DFT results

HSE06-D3(BJ)//r²SCAN+rVV10 run on amorphous TiO2 with 4.1 OH per nm², reaction O-[C3H9Si]* + HfCl4 → O-HfCl3* + [C3H9Si]Cl at a full inhibitor layer of (dimethylamino)trimethylsilane (bound by SiMe3(NMe2) + H* → SiC3H9* + C2H7N; 3.4 per nm²), 1.46 nm² cell (remark: not checked against measurements; one patch of a glass that a learned potential made) finished: reaction energy to the fully separated products, referenced to the separated reactants = -0.74 eV
RPBE//r²SCAN+rVV10 run on clean W(110), reaction C4H11OSi* → CH3* + C3H8OSi* at a full inhibitor layer of methoxytrimethylsilane (bound by SiMe3(OMe) → SiC4H11O* + ½ H2; 2.7 per nm²), surface cell area 1.48 nm² (remark: r2SCAN+rVV10 missed its lab check on layers' densities and losses; a product that is written as adsorbed lies loose; other bonds change too; some of the layer's molecules broke further as it was packed; the products may lie far above their lowest places) finished: heat of reaction at the DFT energy level (ΔE), to adsorbed products = 0.13 eV
optB88-vdW//rev-vdW-DF2 run on Al(C2H5)3Cl(ads) → Al(C2H5)3(ads) + Cl(ads) on IrAl(110) with mixed Al/Ir termination (remark: this method puts whole depositions too far uphill; a bond is so stretched that an adsorbate may be little more than its pieces) finished: surface reaction energy ΔE, each adsorbate in its own cell = -0.27 eV
RPBE//rev-vdW-DF2 run on cyclo[CCH(O)CHCHCHCH]* + * → cyclo[CCCH(O)CHCHCH]* + H* over Ru(10-11) (remark: not checked against measurements) finished: surface reaction energy ΔE, each adsorbate in its own cell = 0.00 eV
RPBE//rev-vdW-DF2 run on HCN(a) → CN(a) + H(a) on the Co(0001) facet (remark: not checked against measurements) finished: surface reaction energy ΔE, each adsorbate in its own cell = 0.04 eV
r²SCAN+rVV10//rev-vdW-DF2 run on CNH2(a) → NH2(a) + C(a), RhAl(110), Al/Rh termination (remark: not checked against measurements) finished: surface reaction energy ΔE, each adsorbate in its own cell = 0.83 eV
r²SCAN+rVV10//rev-vdW-DF2 run on the reaction ZnI* + H* → Zn* + HI* on Mo(110) (remark: this method puts whole depositions too far uphill; a bond is so stretched that an adsorbate may be little more than its pieces) finished: surface reaction energy ΔE, each adsorbate in its own cell = 2.38 eV
RPBE//r²SCAN+rVV10 run on Ti(0001) with its terrace covered by 5.1 Cl per nm², etch step *TiCl3 + *Cl → TiCl4(g) (the Ti is an adatom, and takes Cl from the terrace), 1.19 nm² supercell (remark: not checked against measurements; its electronic state is in doubt; r2SCAN+rVV10's magnetism here may be an artefact) finished: overall reaction energy to the desorbed products = 2.99 eV, reaction energy with the adsorbed products as the final state = 0.19 eV, energy of the desorbed gaseous product relative to its adsorbed state = 2.79 eV